Simulation summary

Mg3ZnS4 (space group P-43m, cubic) by HLE16 => theoretical direct band gap 4.441 eV
MgCdAgInS4 (space group Cm, monoclinic), shear strain of +5.4% between the [001] and [010] directions by HSEsol => theoretical energy band gap 1.42 eV